Formula  Symmetry  Case  Functional  Remark  Result
Ni2Si(102) surface  Pnma  outer planes as cut: Ni/Ni/Ni2/Ni2 at depths of 0.0/0.5/0.9/1.2 Å, axes: 5.0 × 3.7 × 7.0 Å  rev-vdW-DF2  not checked against measurements  surface energy σ (at mid-range chemical potentials) 3.09 J/m²; surface energy σ (Si-poor limit) 2.79 J/m²; surface energy σ (Si-rich limit) 3.39 J/m²
a free-standing (011) film of 12 cation layers cut from non-polar orthorhombic (Pbcn) Hf0.5Zr0.5O2  -  indexed on a 4.9 × 5.7 × 5.2 Å cell, Hf and Zr in alternate planes, bare  PBEsol on r2SCAN+rVV10 geometries  not checked against measurements  surface energy σ (mean of both faces) 1.58 J/m²; energy with respect to the bulk monoclinic (P21/c) phase 459.4 meV per cation; polymorph energy of the bulk from which the slab was cut, measured from the monoclinic (P21/c) bulk 146.2 meV per cation; vacuum-level difference ΔE_vac between the two sides (absolute value) 0.37 eV
RhSi(102) surface  Pnma  outer planes as cut: Si/Rh/Si/Rh at depths of 0.0/0.1/0.4/0.9 Å, axes: 5.6 × 3.1 × 6.4 Å  r2SCAN+rVV10//rev-vdW-DF2  not checked against measurements  surface energy σ 3.01 J/m²
a free-standing (011) film of 8 cation layers cut from monoclinic (P21/c) HfO2  -  with 1 HF taken up on each face per 37 Å² cell  one-shot HSE06 on r2SCAN+rVV10 orbitals and geometries  not checked against measurements  surface energy σ (mean of both faces, relative to the crystal and free HF at 0 K) 0.38 J/m²; energy measured from the monoclinic (P21/c) bulk and a reservoir of free HF at 0 K 110.9 meV per cation; adsorption energy per HF relative to the bare film (negative if favorable) -2.869 eV
WSi2(100) surface  I4/mmm  axes: 3.2 × 3.2 × 7.9 Å  RPBE//rev-vdW-DF2  not checked against measurements  surface energy σ 2.50 J/m²
TiSi2(110) surface  Fddd  outer planes as cut: Si2/Si2/Ti2/Si2 at depths of 0.0/0.7/1.4/2.1 Å, axes: 4.8 × 8.3 × 8.5 Å  rev-vdW-DF2  not checked against measurements  surface energy σ (at mid-range chemical potentials) 1.90 J/m²; surface energy σ (Si-poor limit) 1.94 J/m²; surface energy σ (Si-rich limit) 1.87 J/m²
a free-standing (10-11) film of 8 cation layers cut from hexagonal (P-3m1) La2O3  -  indexed on a 3.9 × 3.9 × 6.1 Å cell, bare  one-shot HSE06 on r2SCAN+rVV10 orbitals and geometries  not checked against measurements  surface energy σ (mean of both faces) 1.20 J/m²; energy relative to the bulk hexagonal (P-3m1) phase 256.7 meV per cation
Rh2Si  Pnma  (101) surface, outer planes as cut: Rh/Si/Rh/Rh at depths of 0.0/0.4/0.6/0.8 Å, axes: 5.5 × 3.9 × 7.4 Å  RPBE//rev-vdW-DF2  not checked against measurements  surface energy σ 1.97 J/m²
unsupported 8-cation-layer ZrO2 (011) slab cleaved from the monoclinic P21/c phase  -  surface loading of 3 HCl for every 38 Å² of each face  one-shot HSE06 on r2SCAN+rVV10 orbitals and geometries  not checked against measurements  surface energy σ (mean of both faces, relative to the crystal and free HCl at 0 K) -0.22 J/m²; energy measured from the monoclinic (P21/c) bulk and a reservoir of free HCl at 0 K -65.1 meV per cation; adsorption energy per HCl relative to the bare film (negative if favorable) -1.347 eV
Al3Ta(101) surface  I4/mmm  outer planes as cut: Al/Al/Al/Ta at depths of 0.0/0.9/1.8/2.6 Å, axes: 3.8 × 3.8 × 8.6 Å  rev-vdW-DF2  not checked against measurements  surface energy σ (at mid-range chemical potentials) 1.74 J/m²; surface energy σ (Al-poor limit) 1.99 J/m²; surface energy σ (Al-rich limit) 1.50 J/m²
VSi2(10-13) surface  P6222  outer planes as cut: Si/Si2/V/Si2 at depths of 0.0/0.3/0.6/0.9 Å  optB88-vdW//rev-vdW-DF2  not checked against measurements  surface energy σ (at mid-range chemical potentials) 2.13 J/m²
Rh  Fm-3m  (111) surface  r2SCAN+rVV10//rev-vdW-DF2  not checked against measurements  surface energy σ 2.67 J/m²
a free-standing (11-20) film of 10 cation layers cut from wurtzite (P63mc) AlN  -  at +2% biaxial strain, bare  one-shot HSE06 on r2SCAN+rVV10 orbitals and geometries  not checked against measurements  surface energy σ (mean of both faces, relative to the equally strained crystal) 2.31 J/m²; energy relative to the bulk wurtzite (P63mc) phase without strain 421.1 meV per cation; energy of the equally strained crystal that it was cut from relative to the bulk wurtzite (P63mc) phase without strain 21.3 meV per cation
a free-standing (110) film of 6 cation layers cut from rutile (P42/mnm) GeO2  -  bare  one-shot HSE06 on r2SCAN+rVV10 orbitals and geometries  not checked against measurements  surface energy σ (mean of both faces) 1.06 J/m²; energy with the rutile-structured bulk (P42/mnm) taken as zero 196.7 meV per cation
Ir  Fm-3m  (221) surface, unreconstructed, vicinal to (111)  r2SCAN+rVV10 on rescaled PBEsol geometries  not checked against measurements  surface energy σ 3.24 J/m²
unsupported (01-12) slab of corundum-type α-Al2O3 (space group R-3c) containing 8 cation layers  -  4.8 × 4.8 × 13.0 Å cell setting, +2% equibiaxial strain, adsorbate-free  r2SCAN on r2SCAN+rVV10 geometries  not checked against measurements  surface energy σ (mean of both faces, relative to the equally strained crystal) 1.91 J/m²; energy relative to the bulk α (corundum, R-3c) phase without strain 397.5 meV per cation; energy of the equally strained crystal that it was cut from relative to the bulk α (corundum, R-3c) phase without strain 21.2 meV per cation; vacuum-level difference ΔE_vac between the two sides (absolute value) 0.00 eV
6-cation-layer free-standing (10-10) slab of hexagonal wurtzite ZnO (P63mc)  -  biaxial strain ε = +2%, bare surfaces  PBEsol on r2SCAN+rVV10 geometries  not checked against measurements  surface energy σ (mean of both faces, relative to the equally strained crystal) 0.91 J/m²; energy relative to the bulk wurtzite (P63mc) phase without strain 174.6 meV per cation; energy of the equally strained crystal that it was cut from relative to the bulk wurtzite (P63mc) phase without strain 9.0 meV per cation; vacuum-level difference ΔE_vac between the two sides (absolute value) 0.01 eV
C2/m β-Ga2O3 as a free-standing (010) film of 10 cation layers  -  Miller indices referred to a 12.2 × 3.0 × 5.8 Å cell, 10 H2O adsorbed per 69 Å² surface cell on each side  r2SCAN+rVV10  this method missed its lab check  surface energy σ (mean of both faces, relative to the crystal and free H2O at 0 K) -1.07 J/m²; adsorption energy per H2O relative to the bare film (negative if favorable) -1.228 eV
HfSi  Pnma  (101) surface, outer planes as cut: Si/Si/HfSi/Hf at depths of 0.0/0.8/1.2/2.3 Å, axes: 6.9 × 3.8 × 5.2 Å  optB88-vdW//rev-vdW-DF2  not checked against measurements  surface energy σ (at mid-range chemical potentials) 2.01 J/m²
CoSi(210) surface  P213  outer planes as cut: CoSi/CoSi/CoSi/Si at depths of 0.0/1.4/1.6/1.7 Å  rev-vdW-DF2  not checked against measurements  surface energy σ 2.91 J/m²
Ru(10-15) surface  P63/mmc  outer planes as cut: Ru/Ru/Ru/Ru at depths of 0.0/0.1/0.8/0.9 Å  rev-vdW-DF2  not checked against measurements  surface energy σ 3.34 J/m²
CuAl(201) surface  C2/m  outer planes as cut: AlCu/Al/Al/Al2Cu at depths of 0.0/0.1/0.8/1.6 Å, axes: 12.1 × 4.1 × 6.9 Å  r2SCAN+rVV10//rev-vdW-DF2  not checked against measurements  surface energy σ (at mid-range chemical potentials) 2.02 J/m²
ZrSi2(111) surface  Cmcm  outer planes as cut: Zr/Zr/Si/Si2 at depths of 0.0/0.7/0.9/1.7 Å, axes: 3.7 × 14.8 × 3.7 Å  optB88-vdW//rev-vdW-DF2  not checked against measurements  surface energy σ (at mid-range chemical potentials) 2.33 J/m²
CuAl2(110) surface  I4/mcm  outer planes as cut: Al/Cu2/Al/Al2 at depths of 0.0/0.8/1.6/2.9 Å, axes: 6.0 × 6.0 × 4.9 Å  r2SCAN+rVV10//rev-vdW-DF2  not checked against measurements; in this method the crystal is unstable against its neighbouring phases  surface energy σ (at mid-range chemical potentials) 1.37 J/m²
a free-standing (010) film of 4 cation layers cut from brookite (Pbca) TiO2  -  indexed on a 9.2 × 5.4 × 5.1 Å cell, bare  PBEsol in Quantum ESPRESSO on r2SCAN+rVV10 geometries  not checked against measurements  surface energy σ (mean of both faces) 0.96 J/m²
freestanding MgO thin film with (110) surfaces and 10 cation layers derived from the Fm-3m rocksalt structure  -  2×2 lateral supercell (A = 50 Å²), top and bottom surfaces each carrying 3 H2O  r2SCAN on r2SCAN+rVV10 geometries  the same calculation in r2SCAN+rVV10 missed its lab check  surface energy σ (mean of both faces, relative to the crystal and free H2O at 0 K) 0.23 J/m²; adsorption energy per H2O relative to the bare film (negative if favorable) -2.361 eV